r²SCAN+rVV10 run on PbCd5S2Se4 [Cm], point defect V_{Cd}^× (site 2 of 5), 36-atom supercell, elemental reference states (remark: doubtful: it includes the strain energy of another functional's geometry) finished: formation energy = 2.25 eV